DFT results

[r²SCAN50] SbInO3 [R3c] (remark: doubtful): mean atomic volume = 15.2 Å3/atom
[r²SCAN] Al5NAsP2Sb [Cm]: mean atomic volume = 19.9 Å3/atom
[PET-MAD-S 1.6 (machine-learned potential)] potassium lithium cadmium sulfide KLiCdS2 [P3m1]: bulk elastic modulus = 37 GPa
[LDA] calcium silver rhodium hydride CaAgRhH6 [F-43m], +0.75% uniaxial strain along [001]: mean atomic volume = 8.8 Å3/atom
[PET-OMat-S (machine-learned potential)] Sc2AsS [P6_3/mmc]: C44 = 65.69 GPa, Poisson's ratio (Hill) = 0.250, polycrystalline P-wave velocity = 6.226 km/s, S-wave velocity of the polycrystalline material = 3.592 km/s, θ_D from elastic constants = 440.8 K
[OFR2] Nb-Ni compound NbNi3 [P6_3/mmc]: density of states N(E) averaged over approximately E_F ± 0.2 eV = 0.561 states/eV per atom
[GGA-PBEsol] barium palladium silver carbide Ba2PdAgC [P4/mmm]: mean atomic volume = 26.0 Å3/atom
[r²SCAN] Co2Si [Fm-3m]: lowest optical phonon frequency at Γ (imaginary shown as negative) = 239.2 cm^-1
[LDA] V3Cu [Pm-3n] (remark: doubtful): lowest optical phonon frequency at Γ (imaginary shown as negative) = 148.6 cm^-1
[HSE] Rb3CuI2 [Immm], +1.5% biaxial strain in the (001) plane: lowest optical phonon frequency at Γ (imaginary shown as negative) = 36.75 cm^-1
[LDA] Y-Pt-Au compound YPt2Au3 [Imm2] (remark: doubtful: it includes the strain energy of another functional's geometry): E_form = -0.58 eV/atom
[r²SCAN+D3(BJ)] HfZrS3Te [Cm], +1.5% biaxial strain in the (100) plane, other dimensions held: ΔE vs. the undeformed cell = 4.916 meV/atom, mean in-plane normal stress in the tension-positive convention = 2.043 GPa
[SevenNet-l3i5 (machine-learned potential)] VPt4 [I4/m]: mean atomic volume = 15.1 Å3/atom
[PET-OMAD-S (machine-learned potential)] InGaAlP3 [P3m1], +1.5% biaxial strain in the (0001) plane, other dimensions held: ΔE vs. the undeformed cell = 5.273 meV/atom, mean in-plane normal stress in the tension-positive convention = 2.510 GPa
[HSE06+D3] Bi2OS2 [P4/nmm], +1% biaxial strain in the (001) plane: lowest optical phonon frequency at Γ (imaginary shown as negative) = -59.57 cm^-1
[TASK] LuScS2BrCl [Pmm2]: average electron effective mass = 1.26 m₀
[PET-MAD-S 1.6 (machine-learned potential)] Ti-Mo-Ga compound Ti2MoGa2 [C2/m]: lowest optical phonon frequency at Γ (imaginary shown as negative) = 114.2 cm^-1
[optB88-vdW] ordered Cd0.5Hg0.5S [P-4m2] (remark: without LO-TO splitting): highest optical phonon frequency at Γ = 279 cm^-1
[r²SCAN] CdHgSe2 [Cm], +1.5% biaxial strain in the (001) plane: lowest optical phonon frequency at Γ (imaginary shown as negative) = 20.44 cm^-1
[r²SCAN+D3(BJ)] WSTe [P-3m1], +1.6% biaxial strain in the (0001) plane: mean atomic volume = 22.0 Å3/atom
[GGA-PBEsol] titanium zinc indium oxide Ti4ZnInO2 [P-6m2], +1.2% biaxial strain in the (10-10) plane: density of states N(E) averaged over approximately E_F ± 0.2 eV = 0.662 states/eV per atom, ΔE vs. the undeformed cell = 3.059 meV/atom, mean in-plane normal stress in the tension-positive convention = 2.996 GPa
[HSE] strontium tin silver nitride Sr2SnAgN [P4/mmm] (remark: without LO-TO splitting): highest optical phonon frequency at Γ = 334 cm^-1
[SCAN] Pt-In-Zn compound Pt2InZn [Pmmm]: density of states N(E) averaged over approximately E_F ± 0.2 eV = 0.203 states/eV per atom
[LAK] ReSSe [F-43m]: E_form = -0.53 eV/atom